At the r2SCAN level, LaGa₄Al₂ [Immm, orthorhombic] shows a L* (CIELAB colour) of 83, an a* of -1, a CIELAB b* of 3 and a colour coordinate C* (CIELAB) of 3.
According to r2SCAN, Ca2Cu7In12 [P-3] has an average Bader volume per Ca atom of 15.5 Å^3, an average Bader volume per Cu atom of 18.3 Å^3 and an average Bader volume per In atom of 22.8 Å^3.
At the r2SCAN level, TiPt3Cu2 [Cmmm] shows a cell volume per atom of 14 Å³/atom.
At the r2SCAN level, LiSrRuF₆ [P312, trigonal] shows an average QTAIM charge of Li of 0.92 e, an average QTAIM charge of Sr of 1.75 e, an average QTAIM charge of Ru of 1.80 e and an average QTAIM charge of F of -0.75 e.
According to HSE06, NiC₄N₆ [P4₂/mnm, tetragonal] has a calculated min. direct gap of 4.34 eV.
At the HSE06 level, KNdSiSe₄ [P2₁, monoclinic] (remark: 4f levels left out) shows a calculated energy band gap of 3.0 eV.
According to r2SCAN, Cr₄InGeC₂ [P-6m2, hexagonal] has a L* (CIELAB colour) of 77, an a* of 1, a CIELAB b* of 1 and a colour coordinate C* (CIELAB) of 1.
At the r2SCAN+U level, perovskite LaNiO₃ [R-3c, rhombohedral] shows an Im ε_inter at ħω = 3 eV of 2.8 and an Im ε_inter at ħω = 5 eV of 1.2.